According to Boltzmann equation in r2SCAN+U, Mg4VO5 (R-3m) (temperature: 300) has a mean relative phonon linewidth at 300 K (r2SCAN+U) of 0.7 % and an off-diagonal share of the phonon thermal conductivity at 300 K in an r2SCAN+U BTE calculation of 1.93 %.